## Mo4Fe3 intermetallic [Cmmm, orthorhombic], neutral missing molybdenum atom (14-fold site), 42-atom supercell
GGA-PBEsol results
remark: doubtful
average outward displacement of the defect's nearest neighbors: -0.041 Å
largest host-atom relaxation distance: 0.266 Å

## ScZrRuGa intermetallic [P4mm, tetragonal], neutral missing ruthenium atom, 32-atom supercell
r²SCAN results
average outward displacement of the defect's nearest neighbors: -0.058 Å
largest host-atom relaxation distance: 0.067 Å